DFT results

YOAt (P4/nmm, no. 129); r²SCAN+rVV10; mean Bader basin volume (Y) 14.0 Å³; mean Bader basin volume (O) 13.3 Å³; mean Bader basin volume (At) 47.2 Å³
NbVIr2 (P4/mmm); DFT (r2SCAN); states at Fermi level with spin-orbit coupling 0.68 per eV per atom; cohesive energy with spin-orbit coupling 6.52 eV/atom
GdRbTeSe (R3m, no. 160); r²SCAN+rVV10; nearest neighbours (Gd–Se) 2.93 Å; nearest neighbours (Gd–Te) 3.10 Å; nearest neighbours (Rb–Se) 3.45 Å
Co4GaS8 (F-43m); DFT (r2SCAN); nearest neighbours (Co–S) 2.21 Å; nearest neighbours (Ga–S) 2.28 Å
C30H28CuN8O6S2 (P-1); r²SCAN+rVV10; elastic constant (C44) 3.0 GPa; elastic constant (C55) 6.5 GPa; elastic constant (C66) 7.7 GPa; elastic constant (C14) -0.1 GPa; elastic constant (C15) -0.3 GPa; elastic constant (C16) 5.8 GPa
AuBaAs (P63/mmc, no. 194); r²SCAN+rVV10; electrons per atom (filled shells, As 4p) 4.5; band centre from the Fermi level (filled shells, As 4p) -2.98 eV
Ni2ZrCaAs2 (P63/mmc, no. 194); DFT (r2SCAN); shear modulus 53.6 GPa; Young's modulus 138 GPa; Poisson ratio 0.29; density 6.29 g/cm³; hydrostatic bulk modulus 104 GPa; universal anisotropy index 0.28
PuIn2PbO8 (Cmmm, no. 65); hybrid DFT (HSE06); computed band gap 1.9 eV
ZrU2Li6N6 (P-31m, no. 162); DFT (r2SCAN); nearest neighbours (Li–N) 2.09 Å; nearest neighbours (Zr–N) 2.30 Å; nearest neighbours (U–N) 2.35 Å
ZnRh4Y5 (P4/mmm, no. 123); DFT (r2SCAN); width of hyperbolic range 0.00 eV; mean interband ε2 from 800 to 2500 nm 38
GaFeY (C2/m, no. 12); DFT (r2SCAN); magnon bandwidth 448 meV
C24H26N4 (P-1, no. 2); r²SCAN+rVV10; elastic constant (C24) -6.1 GPa; elastic constant (C25) -5.7 GPa; elastic constant (C26) 6.3 GPa; elastic constant (C34) 0.3 GPa; elastic constant (C35) 2.3 GPa; elastic constant (C36) 1.0 GPa
IrRb4O4 (I4/m, no. 87); DFT (r2SCAN); electron density of states mass 23 m_e; effective density of conduction states at 300 K 2.7e+21 per cm³; distance to the next conduction band of its spin 0.00 eV; hole mass 44 m_e; hole density of states mass 19 m_e; effective density of valence states at 300 K 2.1e+21 per cm³
Cs3SrCd2F9 (P-3m1); hybrid DFT (HSE06); computed least direct gap 6.43 eV; computed band gap with spin-orbit coupling 6.42 eV
V2Pt9Ga (P4/mmm); DFT (r2SCAN); electrons per atom (filled shells, Ga 4p) 2.2; band centre from the Fermi level (filled shells, Ga 4p) -5.07 eV
Zn2CuRh3 (Cmmm, no. 65); DFT (r2SCAN); net moment 0.1 μB per atom
Sn2ZnBa2 (C2/m, no. 12); DFT (r2SCAN); states at Fermi level with spin-orbit coupling 0.49 per eV per atom
C16H18ClNO3 (P-1, no. 2); r²SCAN+rVV10 shifted to the HSE06 gap; refractive index at long wavelengths 1.92; electronic permittivity 3.70; refractive index at 589 nm 2.63; birefringence at long wavelengths 0.776; birefringence at 589 nm 2.143; onset of direct absorption at 1 per μm 2.20 eV
Zr2Cu2Si2AsP (P4mm); DFT (r2SCAN); elastic constant (C11) 275 GPa; elastic constant (C12) 78.2 GPa; elastic constant (C13) 87.4 GPa; elastic constant (C33) 204 GPa; elastic constant (C44) 88.3 GPa; elastic constant (C66) 109 GPa
Co4CaAs2 (P42/mnm, no. 136); DFT (r2SCAN); mean Bader basin volume (Ca) 12.2 Å³; mean Bader basin volume (Co) 12.2 Å³; mean Bader basin volume (As) 19.6 Å³
ordered Hf0.8Zr0.2Ru (P4/mmm, no. 123); DFT (r2SCAN) (remark: metallic, and in good metals electrons carry most of the heat); bulk over shear modulus 1.97; longitudinal sound speed 5.18 km/s; transverse sound speed 2.85 km/s; mean sound speed 3.18 km/s; Debye temperature 369 K; minimum lattice thermal conductivity 0.92 W/(m K)
RhNiMg2 (P4/mmm, no. 123); DFT (r2SCAN); absorption of a small sphere in water (400 to 700 nm) 25 μm²/μm³; absorption of a small sphere in water (700 to 1350 nm) 4.8 μm²/μm³
Ga5Co3Y2 (Ibam, no. 72); DFT (r2SCAN); energy of formation -0.5 eV per atom
Ba3Ge2B6O16 (P-1, no. 2); DFT (r2SCAN); bulk over shear modulus 1.84; longitudinal sound speed 5.52 km/s; transverse sound speed 3.10 km/s; mean sound speed 3.44 km/s; Debye temperature 449 K; minimum lattice thermal conductivity 1.3 W/(m K)